Simulation summary

Formula & Space group & System & Functional & Remark & Result & experimental value \\
\hline
Mg$_2$CdZn$_3$O$_6$ & Cm, monoclinic & under uniaxial strain of -1.5% in the [001] direction & GGA-PBEsol & doubtful: two programs disagree under PBEsol & harmonic mean of the directional hole effective masses 0.777 m_e & - \\
Ta$_2$O$_5$ (tantala) & Pmmn, orthorhombic & under uniaxial strain of -1.5% in the [001] direction & GGA-PBE & doubtful & harmonic mean of the directional hole effective masses 2.198 m_e & - \\
ordered Ge$_{1.5}$Sn$_{1.5}$N$_4$ & Pm, monoclinic & under uniaxial strain of -1% in the [001] direction & GGA-PBE & doubtful & harmonic mean of the directional hole effective masses 1.462 m_e & - \\
RbKBrI & P4/mmm & +1.2% biaxial strain in the (001) plane & r²SCAN & - & harmonic mean of the directional hole effective masses 1.423 m_e & - \\
GeSi7C8 & Pm & on the lattice of SnSi7C8 & GFN1-xTB (tight binding) & - & harmonic mean of the directional hole effective masses 1.004 m_e & - \\
Pb$_2$ZrTiO$_6$ (PZT 50/50) & Pmm2, orthorhombic & biaxial ε$_∥$ = +1.6%, (001) plane & WC & doubtful & harmonic mean of the directional hole effective masses 0.539 m_e & - \\
BiIn$_3$Se$_3$Te$_3$ & - & two-dimensional structure & GGA-PBEsol & doubtful: the gap is so narrow that the bands may be inverted & harmonic mean of the directional hole effective masses 0.382 m_e & - \\
ScInBi$_2$O$_6$ & R3, rhombohedral & +6.75% shear, axes [0001] and [11$\bar{2}$0] & LDA & doubtful & harmonic mean of the directional hole effective masses 3.220 m_e & - \\
ordered Hf$_{0.5}$Zr$_{0.5}$O$_2$ & P2$_1$, monoclinic & - & GGA-PBE & doubtful & harmonic mean of the directional hole effective masses 2.485 m_e & - \\
InGa$_5$As$_6$ & R3, rhombohedral & using the InGa$_5$P$_6$ cell parameters & GGA-PBEsol & - & harmonic mean of the directional hole effective masses 0.158 m_e & - \\
HfTi$_2$GeO$_8$ & Imm2, orthorhombic & using the HfSn$_2$GeO$_8$ cell parameters & GGA-PBEsol & - & harmonic mean of the directional hole effective masses 2.127 m_e & - \\
ordered Sn$_{0.2}$Ge$_{0.1}$Si$_{0.7}$ & Imm2, orthorhombic & - & MS2 & doubtful: the gap is so narrow that the bands may be inverted & harmonic mean of the directional hole effective masses 0.223 m_e & - \\
BaSrZr$_2$O$_6$ & P4/mmm, tetragonal & +3% biaxial strain in (001), no Poisson relaxation & GGA-PBEsol & doubtful & harmonic mean of the directional hole effective masses 1.302 m_e & - \\
Sc$_2$In$_2$GaN$_5$ & R3m, rhombohedral & - & BLYP & doubtful & harmonic mean of the directional hole effective masses 0.669 m_e & - \\
ordered Zr$_{0.5}$Ti$_{0.5}$O$_2$ & Pmmm, orthorhombic & under uniaxial strain of +2% in the [001] direction & GLLB-SC & - & harmonic mean of the directional hole effective masses 2.927 m_e & - \\
TiO$_2$ (titania) & P6$_2$22, hexagonal & biaxial ε$_∥$ = -2%, (10$\bar{1}$0) plane & GFN1-xTB (tight binding) & doubtful & harmonic mean of the directional hole effective masses 2.618 m_e & unstrained TiO2 (anatase, I41/amd): hole mass 0.8 m_e (298 K) \\
GeSi$_5$ & P2/m, monoclinic & - & GGA-PBEsol & - & harmonic mean of the directional hole effective masses 0.201 m_e & - \\
ordered Hf$_{0.5}$Ti$_{0.5}$O$_2$ & C2/m, monoclinic & under uniaxial strain of +3% in the [010] direction & r²SCAN & - & harmonic mean of the directional hole effective masses 1.911 m_e & - \\
cubic STO & - & at p = 2 GPa & LDA & doubtful & harmonic mean of the directional hole effective masses 1.116 m_e & - \\
ZrSi$_5$N$_8$ & I$\bar{4}$, tetragonal & - & GLLB-SC & doubtful & harmonic mean of the directional hole effective masses 1.842 m_e & - \\
Mg2ZnO3 & I4/mmm & - & GLLB-SC & - & harmonic mean of the directional hole effective masses 0.923 m_e & - \\
Sc$_2$GaN$_3$ & Immm, orthorhombic & - & LAK & - & harmonic mean of the directional hole effective masses 0.480 m_e & - \\
InSc3N4 & I4/mmm & - & GGA-PBEsol & - & harmonic mean of the directional hole effective masses 0.496 m_e & - \\
rutile-type manganese difluoride & - & - & GGA-PBE & doubtful & harmonic mean of the directional hole effective masses 3.413 m_e & - \\
Cd$_3$Zn$_3$S$_5$Se & Cm, monoclinic & biaxial ε$_∥$ = +1%, (001) plane & optB88-vdW & - & harmonic mean of the directional hole effective masses 0.363 m_e & - \\
ordered In$_{0.5}$Ga$_{0.5}$Se & P3m1, trigonal & biaxial ε$_∥$ = +1.5%, (0001) plane & GLLB-SC & - & harmonic mean of the directional hole effective masses 0.241 m_e & - \\
ScIn2GaO6 & R3 & +1% biaxial strain in the (0001) plane & LDA & - & harmonic mean of the directional hole effective masses 1.624 m_e; E(ε) − E(0) 2.673 meV atom⁻¹; average in-plane stress (tensile positive) 3.656 GPa & - \\
NiO2 & R-3m & +2.4% biaxial strain in the (0001) plane, other dimensions held & PBE+D3(BJ) & - & harmonic mean of the directional hole effective masses 3.863 m_e; E(ε) − E(0) 13.04 meV atom⁻¹; average in-plane stress (tensile positive) 8.010 GPa & - \\
CdGaS2Cl & P2/m & - & r²SCAN & doubtful & harmonic mean of the directional hole effective masses 0.794 m_e & - \\
Ba$_2$InTaO$_6$ (barium indium tantalate) & P4/mmm, tetragonal & biaxial ε$_∥$ = -0.5%, (110) plane & GGA-PBEsol & doubtful & harmonic mean of the directional hole effective masses 0.618 m_e & - \\
zinc-blende AlAs & F-43m & +0.5% biaxial strain in the (001) plane & GGA-PBEsol & - & harmonic mean of the directional hole effective masses 0.215 m_e; E(ε) − E(0) 0.379 meV atom⁻¹; average in-plane stress (tensile positive) 0.515 GPa & - \\
Ba2AlTaO6 & Fm-3m & - & GGA-PBE & - & harmonic mean of the directional hole effective masses 1.169 m_e; VRH shear modulus G 102.0 GPa; Young's modulus (Voigt–Reuss–Hill average) 253.1 GPa; Poisson's ratio ν$_H$ in the Hill approximation 0.241; polycrystalline P-wave velocity 6.364 km s⁻¹ & - \\